Simulation summary

Measurements on Fe (phase not stated) find a band gap of 0 eV (a metal, no gap). According to MGGAC, epsilon-Fe (spins up-up-down) has a calculated band-gap energy of 0.00 eV.